DFT results

[LDA] Ni2Cu3Al2In3 (Cm) (remark: doubtful: it includes the strain energy of another functional's geometry): energy of mixing from Ni2Cu3Al5 and Ni2Cu3In5 in the Cm structure = 27.96 meV/atom